Computed values

| Crystal | Symmetry | System | Theory | Remark | Result |
|---|---|---|---|---|---|
| Hf3VS8 | P2/m | - | PBE+D3(BJ) | - | shortest distance from V to its first shell of neighbours 2.418 Å; longest distance from V to its first shell of neighbours 2.424 Å |
| Ga5InN6 | P3m1 | biaxial ε_∥ = +0.5%, (0001) plane | HSE06@PBE | - | calculated smallest direct gap 1.950 eV |
| ordered Sn0.75Si0.25O2 | R-3 | - | HSE06 | - | calculated smallest direct gap 3.036 eV |
| SnGe10Si | Pm | - | PET-OMAD-S (machine-learned potential) | - | elastic Debye temperature 303.4 K |
| LaPd5 | P6/mmm | biaxial ε_∥ = +3%, (0001) plane | PET-MAD-S 1.6 (machine-learned potential) | - | energy relative to the unstrained cell 21.38 meV/atom; mean in-plane stress, positive in tension 5.856 GPa |
| Sn2CGe | Pmm2 | - | PET-OMAD-S (machine-learned potential) | doubtful: it relaxed to a cell whose proportions differ from the given one's by over 8%; without LO-TO splitting | highest zone-center phonon 623 cm⁻¹ |
| GeSiCSn | P3m1 | - | PBEsol | - | formation energy 0.51 eV per atom |
| VSnSe4 | - | free-standing 2D crystal | PBE | - | lattice constant a 3.551 Å; lattice constant b 6.662 Å; mean distance to the nearest neighbour 2.559 Å; height between the outermost atoms 3.133 Å |